amorphous Ga-Zn oxide (Ga:Zn = 2:1), O atom (bonded to 3 Ga; 3.10 Å from the defect) at an O vacancy (charge +2; the missing O was bonded to 2 Ga and 2 Zn; nearest metals Ga at 2.1 Å, Ga at 2.3 Å, Zn at 2.4 Å, Zn at 2.7 Å and Ga at 3.6 Å) by HSE06 on r2SCAN geometries (remark: such values missed their lab check; a learned potential made the glass; the sign means little, as η is near 1) -> NQCC C_Q for ¹⁷O 4.15 MHz
amorphous In-Ga oxide (In:Ga = 1:2), O atom (bonded to 1 In and 3 Ga; 3.88 Å from the defect) at interstitial H (charge -1; as H on metal; nearest metals In at 1.8 Å, Ga at 1.9 Å, Ga at 2.6 Å, In at 2.7 Å and Ga at 3.2 Å) by HSE06 on r2SCAN geometries (remark: such values missed their lab check; a learned potential made the glass; usually not the lowest form at this charge) -> NQCC C_Q for ¹⁷O 2.35 MHz